Calculated properties

We ran PET-OMat-S (machine-learned potential) on a neutral Mo vacancy in Sc2MoCr (space group P4mm) (32-atom cell, from the pure elements) and found that its defect formation energy is 2.79 eV. When the (1 0 0) surface of Ir$_{8}$Pt (space group I4/mmm) (8.1 Å thick film) is calculated with PBEsol, the surface energy per unit area is 3.34 J/m2.